First-principles data

When Rb2Ba2Te3 in I213 is calculated with r2SCAN with spin-orbit coupling, the band gap with spin-orbit coupling in r2SCAN is 2.31 eV.

We ran r2SCAN with spin-orbit coupling on Be4GaAsTe4 in Imm2 and found that its band gap with spin-orbit coupling in r2SCAN is 1.75 eV.